DFT results

| Compound | Symmetry | Case | Method | Remark | Result |
|---|---|---|---|---|---|
| Hf1 O2 | Pca2_1 | H-Y pair (H_i–Y_Hf), charge -1, spin 1/2, about C1 symmetry, nucleus: O with 4 Hf at 2.10 to 2.27 Å and 1 H at 2.29 Å, 2.29 Å from the atom with the most spin | r2SCAN on HSE06 geometries | this charge is never the stable one; the electron may be partly the host's own; in a test radical the isotropic part was over 25% off the all-electron value | isotropic ¹⁷O hyperfine coupling a -27.9 MHz; axial ¹⁷O hyperfine coupling b (A∥ = a + 2b) -6.21 MHz |
| Pca2₁ ZrO2 with an uncompensated oxygen-vacancy concentration of 1.56% of the O sublattice | - | clamped to the polar phase's (001) plane at +2% biaxial strain, in its own lowest orientation, Zr32O63 cell | DFT (LDA) | not checked against measurements | shortest edge of the pseudocubic cell 4.942 Å; middle edge of the pseudocubic cell 5.117 Å; longest edge of the pseudocubic cell 5.317 Å |
| bare α-Al2O3(0001) | - | surface Al atom (bonded to 3 O, and to C of the adsorbate; 0.5 Å above the adsorbate-free surface's top heavy atom) beside intact adsorbed C2H2, coverage 0.73 per nm² | r2SCAN on r2SCAN+rVV10 geometries | - | Bader charge of Al (ground state) 2.43 e; Bader charge of Al (with the core hole, counting its charge) 2.79 e |
| a-Ga-Zn-O (cation ratio Ga:Zn = 1:2) | - | O atom (neighbours Zn at 1.95 Å (which has 3 O), Zn at 1.99 Å (4 O), Ga at 2.06 Å (5 O), Zn at 2.11 Å (5 O); 2.63 Å from the defect) at an O vacancy (charge +2; the missing O was bonded to 4 Zn; nearest metals Zn at 2.2 Å, Zn at 2.6 Å, Zn at 2.8 Å, Ga at 3.1 Å and Zn at 3.3 Å), 1 eV broadening, energy scale calibrated to ZnO's measured peak | r2SCAN with a full core hole | not checked against measurements; a learned potential made the glass; includes a lasting rearrangement of the glass | peak cross-section of the O K-edge absorption (1st of 3 peaks) 1.26 Mb; peak cross-section of the O K-edge absorption (2nd of 3 peaks) 0.67 Mb; peak cross-section of the O K-edge absorption (3rd of 3 peaks) 0.44 Mb |
| Nb adatom on a free-standing 1T-SnS2 monolayer with a nearest-neighbour S divacancy across the layer, one vacancy in the top and one in the bottom face | - | where it lands | r2SCAN+rVV10 | this method missed its lab check | distance from the sheet's mid-plane 1.36 Å |
| a-InGaZnO (In:Ga:Zn = 1:3:6) | - | In atom (with a share of the trapped electrons; neighbours O at 2.11, 2.19 and 2.19 Å; nearest metal Zn at 2.60 Å; 2.87 Å from the defect) at interstitial H (charge -1; as a hydroxyl; nearest metals Ga at 2.5 Å, Zn at 2.7 Å, Ga at 2.8 Å, Zn at 2.9 Å and In at 2.9 Å) | HSE06 on r2SCAN geometries | such values missed their lab check, which had only other elements; a learned potential made the glass; metals trap two of the electrons, and in HSE06 such forms are almost never as stable as charge +1; includes a lasting rearrangement of the glass | quadrupole coupling C_Q of ¹¹⁵In -402 MHz; field-gradient asymmetry η 0.28 |
| hydroxylated m-ZrO2(-111) slab with 4.5 bridge-bonded OH per nm² of surface | - | Cl atom (in Cl3Ti; bonded to Ti, and to Zr of the surface; Cl-Ti 2.36 Å, Cl-surface Zr 2.72 Å) of the adsorbed product of the step O-H* + TiCl4 → O-TiCl3* + HCl, coverage 0.75 per nm² | HSE06 ΔSCF on r2SCAN+rVV10 geometries | its lab check passed, but had no case like this; the product may have lower forms | core-level Cl 2p3/2 binding energy (from the vacuum level of the adsorbate-free surface, calibrated to one measured line) 203.96 eV |
| the reaction CH3OH* → CH3O* + H* on Ru(0001) precovered with 1.3 dmpd per nm² | - | 1.59 nm² cell, dmpd: 2,4-dimethylpentadienyl | harmonic transition-state theory on RPBE//rev-vdW-DF2 | - | log10 of the forward rate constant in s⁻¹ (200 °C) 7.9; log10 of the forward rate constant in s⁻¹ (300 °C) 8.7; log10 of the forward rate constant in s⁻¹ (400 °C) 9.3; log10 of the backward rate constant in s⁻¹ (300 °C, per site at unit coverages) 4.6 |
| amorphous In-Ga-Zn oxide (In:Ga:Zn = 5:1:3) | - | O atom (neighbours Ga at 1.81 Å (which has 3 O), Zn at 1.97 Å (4 O), In at 2.09 Å (6 O); 1.98 Å from the defect) at an O vacancy holding one H (charge -1; as H on metal; the missing O was bonded to 1 In, 1 Ga and 1 Zn; nearest metals Zn at 1.5 Å, In at 2.1 Å, Ga at 2.5 Å, Zn at 3.3 Å and Zn at 3.4 Å) | LAK on r2SCAN geometries | such values missed their lab check; a learned potential made the glass; it may ionize in a larger cell; metals trap two of the electrons, and in HSE06 such forms are almost never as stable as charge +1 | quadrupole coupling C_Q of ¹⁷O 3.58 MHz; field-gradient asymmetry η 0.46 |
| Si2 Ta1 | P6_222 | free-standing [10-10] NW (diameter 0.97 nm), 42 atoms per repeat, as Ta14Si28 | PBEsol on rescaled r2SCAN geometries | this method missed its lab check on elements' work functions; partly reconstructed from the ideal cut | work function 4.41 eV |
| O-covered NiAl(110) at a coverage of 26.0 O atoms/nm², starting from the clean surface | - | 0.92 nm² cell | RPBE//r2SCAN+rVV10 | a rebuilt layer, which a real surface needn't reach; its electronic state is in doubt; r2SCAN+rVV10 missed its lab check on level shifts | work function 5.73 eV; change in work function from the unmodified surface 1.11 eV |
| additional iridium atom in the amorphous La2Hf2O7 matrix | - | charge 0, mean over cells' lowest sites | r2SCAN+rVV10 on r2SCAN geometries | not checked against measurements; a learned potential made the glass | solution energy (against bulk Ir) 3.02 eV; solution energy (against a free Ir atom) -4.56 eV |
| a-In-Zn-O (cation ratio In:Zn = 1:5) | - | Zn atom (bonded to 3 O; 3.90 Å from the defect) at interstitial H (charge +1; as a hydroxyl; nearest metals Zn at 2.2 Å, Zn at 2.4 Å, Zn at 2.4 Å, Zn at 2.7 Å and In at 2.7 Å) | DFT-r2SCAN | such values missed their lab check; a learned potential made the glass; includes a lasting rearrangement of the glass | quadrupole coupling C_Q of ⁶⁷Zn 51.6 MHz; field-gradient asymmetry η 0.03 |
| polar Pca2₁ phase of Hf0.25Zr0.75O2 with 6.25 cat.% La and compensating vacancies on 1.56% of O sites | - | stress-free, one quasi-random Zr23Hf7La2O63 cell, uniform polarization reversal with oxygen crossing the cation planes, through Pbcm | DFT-PBEsol | the same calculation in r2SCAN+rVV10 missed its lab check; real films switch at far lower fields | intrinsic coercive field from the path's steepest slope (forward) 16.4 MV/cm; intrinsic coercive field from the path's steepest slope (backward) 15.4 MV/cm |
| α-cristobalite SiO2(101) with a single-silanol density of 4.9 nm⁻² | - | band of the Si-O stretch of OH bonded to Si (mixed with the bend of OH bonded to Si; the lower in wavenumber of 2 such; one mode per cell) at the reacting site after the step O-H* + Ru(EtCp)(dmpd) → O-Ru(dmpd)* + EtCpH (dmpd = 2,4-dimethylpentadienyl), 1.6 nm² cell | DFT-PBEsol | the product may have lower forms | mean length of the stretching bonds 1.632 Å |
| Al1 Sb1 | F-43m | Sb-on-Al substitution in the Sb core of the 90° partial dislocation (Shockley type), Burgers vector 1/6⟨112⟩, line along ⟨110⟩, glide plane (111), core structure: glide set, with the double-period reconstruction, one defect per 17.5 Å of line | DFT-r2SCAN | not checked against measurements | transition level above the bulk valence band (+2/+1, in the bulk) 0.28 eV; transition level above the bulk valence band (+1/0, in the bulk) 0.71 eV |